Calculated properties

We ran r2SCAN on Lu on AlSb(110) and found that its γ_int is -1.40 J m-2.
We ran r2SCAN on the MoSi2/InGaP2 (110) interface and found that its γ_int is 1.71 J m-2.
We ran r2SCAN on Nb3Ge on Si(111) and found that its γ_int is 0.103 J m-2.
When the VSi2/Ge (001) interface is calculated with r2SCAN, the γ_int is 1.64 J m-2.
When the AuAl2/AlSb (001) interface is calculated with r2SCAN, the γ_int is 0.848 J m-2.
When Sr5Ge3 on Ge(110) is calculated with r2SCAN, the γ_int is 0.280 J m-2.
We ran r2SCAN on the Ti2AlC/AlGaAs2 (001) interface and found that its γ_int is 0.327 J m-2.
We ran r2SCAN on Ni3Si on SiGe(001) and found that its γ_int is 1.04 J m-2.
We ran r2SCAN on the V/BAs (001) interface and found that its γ_int is 0.563 J m-2.
We ran r2SCAN on the Ru/AlAs (001) interface and found that its γ_int is 1.34 J m-2.
We ran r2SCAN on the Pt2Si/InP (110) interface and found that its γ_int is 0.650 J m-2.
When the K/SiGe (110) interface is calculated with r2SCAN, the γ_int is 0.314 J m-2.
When the Gd/InAs (001) interface is calculated with r2SCAN, the γ_int is -3.75 J m-2.
We ran r2SCAN on Re on AlGaAs2(110) and found that its γ_int is 1.78 J m-2.
When EuSi2 on Ge(110) is calculated with r2SCAN, the γ_int is 0.241 J m-2.
We ran r2SCAN on the CoSi/InAlAs2 (110) interface and found that its γ_int is 1.65 J m-2.
We ran r2SCAN on the Ti5Ge3/Si (111) interface and found that its γ_int is 0.681 J m-2.
When Nb on SiGe(001) is calculated with r2SCAN, the γ_int is -0.0594 J m-2.
We ran r2SCAN on the ScAs/InAs (001) interface and found that its γ_int is 0.945 J m-2.
We ran r2SCAN on Pt on Si(111) and found that its γ_int is -3.44 J m-2.
We ran r2SCAN on RhSi on Ge(110) and found that its γ_int is 0.929 J m-2.
When the La/AlGaSb2 (110) interface is calculated with r2SCAN, the γ_int is -2.99 J m-2.
When the Ba/InAs (001) interface is calculated with r2SCAN, the γ_int is -3.28 J m-2.
We ran r2SCAN on the ZrSi2/AlAs (001) interface and found that its γ_int is 0.0513 J m-2.
We ran r2SCAN on the TiAl/Si (001) interface and found that its γ_int is 0.312 J m-2.
When Ta on InGaAs2(001) is calculated with r2SCAN, the γ_int is 0.168 J m-2.
When the Be/AlGaSb2 (001) interface is calculated with r2SCAN, the γ_int is 1.57 J m-2.
We ran r2SCAN on Ag on GaAs(001) and found that its γ_int is 0.986 J m-2.
We ran r2SCAN on the IrGe/InGaAs2 (110) interface and found that its γ_int is 0.815 J m-2.
We ran r2SCAN on the CoSi/GaSb (110) interface and found that its γ_int is 1.67 J m-2.
When the TaSi2/Ge (110) interface is calculated with r2SCAN, the γ_int is 1.34 J m-2.
When Pd on CdS(0001) is calculated with r2SCAN, the γ_int is 0.612 J m-2.